- triclinic C<sub>11</sub>H<sub>12</sub>FAtN<sub>4</sub>O<sub>3</sub> (P1, No. 1): HSE06+D3 density ρ 2.422 g/cc, average nearest-neighbor distance ⟨d<sub>NN</sub>⟩ 1.179 Å, lattice parameter a 5.622 Å, lattice constant b 6.866 Å, unit-cell edge length c 9.027 Å, mean distance between the At site and its first-shell neighbors 2.167 Å
- monoclinic KO<sub>3</sub>Br (P2<sub>1</sub>/m, No. 11): DFT (PBEsol) density ρ 3.016 g/cc, average nearest-neighbor distance ⟨d<sub>NN</sub>⟩ 1.895 Å, lattice parameter a 4.450 Å, lattice constant b 6.025 Å, unit-cell edge length c 7.201 Å, lattice angle β of the conventional cell 107.8 degrees; vs experiment: KO3Br (R3m): density 3.24 g/cm³
- Ta6V6PdPt3 (R3): r2SCAN meta-GGA density ρ 13.90 g/cc, average nearest-neighbor distance ⟨d<sub>NN</sub>⟩ 2.561 Å, lattice parameter a 7.039 Å, unit-cell edge length c 17.41 Å, mean distance d<sub>avg</sub> of the 14 nearest atoms from the V site 2.895 Å
- tetragonal TaMn<sub>4</sub>Mo<sub>5</sub> (P4/mmm, No. 123): r2SCAN meta-GGA (remark: doubtful) density ρ 9.909 g/cc, average nearest-neighbor distance ⟨d<sub>NN</sub>⟩ 2.668 Å, lattice parameter a 3.124 Å, unit-cell edge length c 15.12 Å, mean distance d<sub>avg</sub> of the 8 nearest atoms from the Ta site 2.738 Å
- orthorhombic TiIrSi (Pnma, No. 62): r2SCAN meta-GGA density ρ 10.27 g/cc, average nearest-neighbor distance ⟨d<sub>NN</sub>⟩ 2.481 Å, lattice parameter a 6.258 Å, lattice constant b 3.851 Å, unit-cell edge length c 7.199 Å, mean distance d<sub>avg</sub> of the 15 nearest atoms from the Ti site 2.929 Å
- hexagonal La<sub>6</sub>CuAgAl<sub>6</sub>Si<sub>4</sub> (P-62m, No. 189): r2SCAN meta-GGA density ρ 5.257 g/cc, average nearest-neighbor distance ⟨d<sub>NN</sub>⟩ 2.852 Å, lattice parameter a 7.249 Å, unit-cell edge length c 8.878 Å, mean distance d<sub>avg</sub> of the 9 nearest atoms from the Ag site 2.884 Å
- Au3AlSbBi (P21/m): DFT (PBEsol) density ρ 12.23 g/cc, average nearest-neighbor distance ⟨d<sub>NN</sub>⟩ 2.688 Å, lattice parameter a 7.008 Å, lattice constant b 4.163 Å, unit-cell edge length c 8.933 Å, lattice angle β of the conventional cell 98.81 degrees
- cubic Rh<sub>7</sub>Al (Fm-3m, No. 225), -0.75% (001) biaxial strain: r2SCAN meta-GGA density ρ 11.41 g/cc, average nearest-neighbor distance ⟨d<sub>NN</sub>⟩ 2.665 Å, minimum distance from Rh to its nearest neighbors 2.665 Å, longest Rh–neighbour distance in the first coordination sphere 2.685 Å, strain along the (001) plane normal 0.740 %
- Cr2O (Pbcn): DFT (PBEsol) density ρ 7.044 g/cc, average nearest-neighbor distance ⟨d<sub>NN</sub>⟩ 1.930 Å, lattice parameter a 4.772 Å, lattice constant b 5.236 Å, unit-cell edge length c 4.528 Å, mean distance d<sub>avg</sub> of the 6 nearest atoms from the O site 1.964 Å
- triclinic C<sub>14</sub>H<sub>8</sub>AuBi<sub>6</sub>O<sub>2</sub> (P-1, No. 2), at p = 3 GPa: rVV10 density ρ 6.529 g/cc, average nearest-neighbor distance ⟨d<sub>NN</sub>⟩ 1.486 Å, mean distance between the Bi site and its first-shell neighbors 2.277 Å
- trigonal PbBiTe<sub>3</sub> (P-31m, No. 162): r2SCAN+D3(BJ) density ρ 7.244 g/cc, average nearest-neighbor distance ⟨d<sub>NN</sub>⟩ 2.938 Å, lattice parameter a 7.612 Å, unit-cell edge length c 7.300 Å, mean distance d<sub>avg</sub> of the 4 nearest atoms from the Pb site 2.877 Å
- monoclinic W<sub>2</sub>NbSe<sub>6</sub> (Cm, No. 8): r2SCAN+D3(BJ) density ρ 8.262 g/cc, average nearest-neighbor distance ⟨d<sub>NN</sub>⟩ 2.538 Å, lattice parameter a 12.94 Å, lattice constant b 3.359 Å, unit-cell edge length c 10.08 Å, lattice angle β of the conventional cell 120.9 degrees
- orthorhombic ZrCrSb (Pnma, No. 62): r2SCAN meta-GGA density ρ 7.352 g/cc, average nearest-neighbor distance ⟨d<sub>NN</sub>⟩ 2.771 Å, lattice parameter a 6.960 Å, lattice constant b 4.147 Å, unit-cell edge length c 8.294 Å, mean distance d<sub>avg</sub> of the 9 nearest atoms from the Sb site 2.849 Å
- monoclinic Pb<sub>3</sub>Te<sub>4</sub> (C2/m, No. 12): DFT (PBEsol) density ρ 7.840 g/cc, average nearest-neighbor distance ⟨d<sub>NN</sub>⟩ 3.021 Å, lattice parameter a 7.946 Å, lattice constant b 4.538 Å, unit-cell edge length c 13.34 Å, lattice angle β of the conventional cell 94.32 degrees
- tetragonal NbRu<sub>5</sub>Al<sub>4</sub> (P4/mmm, No. 123): r2SCAN meta-GGA density ρ 8.468 g/cc, average nearest-neighbor distance ⟨d<sub>NN</sub>⟩ 2.603 Å, lattice parameter a 3.043 Å, unit-cell edge length c 14.96 Å, mean distance d<sub>avg</sub> of the 8 nearest atoms from the Al site 2.613 Å
- monoclinic Cd<sub>3</sub>Mg<sub>3</sub>S<sub>2</sub>Te<sub>4</sub> (Pm, No. 6): r2SCAN meta-GGA density ρ 4.438 g/cc, average nearest-neighbor distance ⟨d<sub>NN</sub>⟩ 2.645 Å, lattice parameter a 7.640 Å, lattice constant b 4.430 Å, unit-cell edge length c 10.89 Å, lattice angle β of the conventional cell 90.09 degrees
- rhombohedral KLiAuAs (R3m, No. 160): r2SCAN meta-GGA density ρ 5.250 g/cc, average nearest-neighbor distance ⟨d<sub>NN</sub>⟩ 2.734 Å, lattice parameter a 4.499 Å, unit-cell edge length c 17.21 Å, mean distance d<sub>avg</sub> of the 6 nearest atoms from the Au site 2.634 Å
- cubic KAg<sub>3</sub>HfTe<sub>4</sub> (P-43m, No. 215): DFT (PBEsol) density ρ 5.745 g/cc, average nearest-neighbor distance ⟨d<sub>NN</sub>⟩ 2.789 Å, lattice parameter a 6.723 Å, mean distance d<sub>avg</sub> of the 4 nearest atoms from the K site 3.137 Å
- tetragonal CuCd<sub>2</sub>AlTe<sub>4</sub> (I-42m, No. 121): HSE06 hybrid DFT density ρ 5.470 g/cc, average nearest-neighbor distance ⟨d<sub>NN</sub>⟩ 2.687 Å, lattice parameter a 6.294 Å, unit-cell edge length c 12.66 Å, mean distance d<sub>avg</sub> of the 4 nearest atoms from the Al site 2.641 Å
- Cu2FeSnS4 (Fmm2): DFT (PBEsol) density ρ 4.691 g/cc, average nearest-neighbor distance ⟨d<sub>NN</sub>⟩ 2.279 Å, lattice parameter a 7.600 Å, lattice constant b 7.608 Å, unit-cell edge length c 10.53 Å, mean distance d<sub>avg</sub> of the 4 nearest atoms from the Fe site 2.243 Å; vs experiment: Cu2FeSnS4 (stannite, I-42m): density 4.49 g/cm³ (calculated from X-ray cell)
- trigonal Cu<sub>3</sub>Ni<sub>2</sub> (P-3m1, No. 164): r2SCAN meta-GGA density ρ 8.248 g/cc, average nearest-neighbor distance ⟨d<sub>NN</sub>⟩ 2.346 Å, lattice parameter a 3.884 Å, unit-cell edge length c 4.747 Å, mean distance between the Cu site and its first-shell neighbors 2.533 Å
- LiFeS2 (I-42d): HSE06 hybrid DFT density ρ 2.632 g/cc, average nearest-neighbor distance ⟨d<sub>NN</sub>⟩ 2.310 Å, lattice parameter a 5.564 Å, unit-cell edge length c 10.35 Å, mean distance d<sub>avg</sub> of the 4 nearest atoms from the Li site 2.453 Å
- orthorhombic NiPd<sub>3</sub> (Cmmm, No. 65): DFT (PBEsol) density ρ 11.46 g/cc, average nearest-neighbor distance ⟨d<sub>NN</sub>⟩ 2.680 Å, lattice parameter a 5.361 Å, lattice constant b 7.543 Å, unit-cell edge length c 2.709 Å, mean distance d<sub>avg</sub> of the 12 nearest atoms from the Ni site 2.685 Å
- tetragonal RuAu<sub>6</sub>Al (P4/mmm, No. 123): DFT (PBEsol) density ρ 16.71 g/cc, average nearest-neighbor distance ⟨d<sub>NN</sub>⟩ 2.797 Å, lattice parameter a 4.164 Å, unit-cell edge length c 7.510 Å, mean distance d<sub>avg</sub> of the 12 nearest atoms from the Ru site 2.858 Å